Compound & Symmetry & Functional & Bulk modulus [GPa] \\
\hline
KZrVF$_7$ & Pnna & r2SCAN+U & 41 \\
LaNiIr & Imma & r2SCAN & 148 \\
WC-type ZrSe & - & r2SCAN & 126 \\
BaYCuTe$_2$Se & Cmcm & r2SCAN+rVV10 & 48 \\